compound & space group & theory & Voigt–Reuss–Hill shear modulus [GPa] & E$_{Hill}$ [GPa] & energy of mixing ΔE$_{mix}$ (reference states: MgScNO and MgLuNO, both in space group P4/mmm) [meV per atom] & Poisson's ratio from the Hill-averaged bulk and shear moduli & longitudinal wave velocity of the polycrystalline aggregate [km s⁻¹] & aggregate shear-wave velocity V$_{S}$ [km s⁻¹] \\
\hline
Mg$_{3}$LuSc$_{2}$N$_{3}$O$_{3}$ & #12 & HSE06 & 140.7 & 335.5 & 9.988 & 0.193 & 8.282 & 5.111 \\